First-principles data

optB88-vdW//r2SCAN+rVV10 predicts that the reaction Mo(NtBu)2(NMe2)* + H2 → MoH(NtBu)2* + HNMe2 on methylated amorphous SiO2 (a model of SiOCH), with 2.8 Si-CH3 and 1.4 OH per nm², carrying the product of O-H* + Mo(NtBu)2(NMe2)2 → O-Mo(NtBu)2(NMe2)* + HNMe2 (1.45 nm² cell) (remark: not checked against measurements; one patch of a glass that a learned potential made; the reference surface relaxed to a lower form; the slab may have a lower form) has an activation barrier relative to the adsorbed state of 1.37 eV, an apparent barrier (transition state vs. separated reactants) of 1.29 eV, an energy change of reaction from isolated reactants to adsorbed products of -0.28 eV, a ΔE_rxn (separated reactants → separated products) of 0.90 eV and an energy of desorption of the volatile product of 1.18 eV.
ωB97M-V//ωB97X-D3(BJ) predicts that the RuCl(CO)3 + HCl abstraction channel of the gas-phase H + RuCl2(CO)3 reaction (remark: this method missed its lab check on activation energies) has a ΔH‡ (298 K, doublet path, vs. separated reactants) of -102.5 kJ mol⁻¹.